First-principles data

LaMn2Ge2N in Cmmm by PBEsol+DMFT => largest long-lived d-shell local moment in the paramagnetic state 2.408 μB, max. d-shell μ_inst 2.857 μB
tetragonal HfS in I41md, No. 109, -2% (001) biaxial strain by DFT-HSE06 => theoretical direct band gap 0.583 eV, elastic strain energy 14.87 meV atom⁻¹, mean in-plane stress (negative in compression) -7.182 GPa
tetragonal RuCoNi2Si8 in P4/mmm, No. 123 by DFT (LDA) => atomic volume 13.1 Å^3/atom
cubic NaGaH4 in F-43m, No. 216 by vdW-DF-cx (remark: without LO-TO splitting) => highest phonon wavenumber at q = 0 (without LO–TO splitting) 1839 cm⁻¹